crystal  space group  case  method  energy relative to the unstrained cell [meV/atom]  mean in-plane stress, positive in tension [GPa]
CaSbO2Cl  P21/m  +1% biaxial strain in the (001) plane  r²SCAN  1.064  0.886